| Formula | Space group | Theory | V/N [Å³ per atom] |
|---|---|---|---|
| In3AlSb2As2 | C2 | HSE06 | 30.0 |
| BaSrHf3Se8 | Cm | HSE06 | 30.0 |
| YTlTeS | C2/m | PBEsol | 28.4 |
| SrPt3Ga2 | P6/mmm | HISS | 18.2 |